Calculated properties

| Formula | Case | Functional | Remark | Result |
|---|---|---|---|---|
| amorphous SiO2 with 4.1 OH per nm² | etch step (*O)2Si(OH)2 + HF(g) + H2O(g) → (*O)SiF(OH)2 + *OH + H2O(g) (HF breaking the Si-O back bond, with H2O as the proton's relay), at a site where one Si atom starts bonded to O at 1.60, O at 1.63, O at 1.64, O at 1.64 Å, 1.45 nm² cell | rev-vdW-DF2//r2SCAN+rVV10 | r2SCAN+rVV10 missed its lab check on barriers; a better way to the gas may need less; one patch of a glass that a learned potential made; one site of one small amorphous model; the surface is metastable, as it has a lower form | effective barrier including desorption, defined as the largest rise from any state to a later state 0.95 eV |
| hydroxylated monoclinic HfO2(-111), with 2.3 terminal OH and 2.3 bridging OH per nm² | C atom (in C5CrO5; bonded to O and Cr; C-O 1.15 Å, C-Cr 1.84 Å) of the adsorbed product of the step Cr(CO)6 → Cr(CO)5* + CO, coverage 0.76 per nm² | r2SCAN ΔSCF on r2SCAN+rVV10 geometries | its lab check passed, but had no case like this; the product may have lower forms; less sure, as electrons probably drifted into a level that the hole pulls down | C 1s core ionization energy (relative to the vacuum level of the surface with no adsorbate, calibrated using one experimental peak) 291.80 eV |
| the reaction N2H4* → 2 NH2* on Ru(0001) precovered with 1.9 (MeCp) per nm² | 1.59 nm² cell | RPBE//rev-vdW-DF2 | - | activation energy (E_a) relative to the adsorbed reactant state 0.43 eV; reverse reaction barrier with respect to separately adsorbed products 2.03 eV |
| H–Si(110) (one H on each surface Si) | ordered monolayer of the alkene C10H20 (Si-H* + R-CH=CH2 → Si-CH2CH2R*, R = octyl) | BEEF-vdW on rev-vdW-DF2 geometries | this kind of calculation missed its lab check | surface density that minimises the energy per molecule, of the two values 3.19 and 4.79 3.19 molecules/nm² |